Computed values

compound & system & method & remark & Bader charge on Ru in the ground state [e] & Bader charge of Ru with the core hole (hole charge included) [e] & range of initial-state Ru 3d5/2 core-level shifts among like atoms (max − min) [eV] \\
\hline
pristine Ru(0001) & surface Ru atom (bonded to H and 9 Ru, and to C of the adsorbate; level with the adsorbate-free surface's top heavy atom; one of 4 alike) beside intact adsorbed RuCp2, adsorbate coverage of 0.99 per nm² & r2SCAN on r2SCAN+rVV10 geometries & partly dissociated, with a bond stretched by over 18%; at best metastable, as a reacted form is lower & 0.05 & -0.24 & 0.06 \\